Q: What does r2SCAN give for Ge₃N₈Si₃ (space group #9) (under an applied pressure of 10 GPa)?
A: The volume is 10.9 Å³ per atom.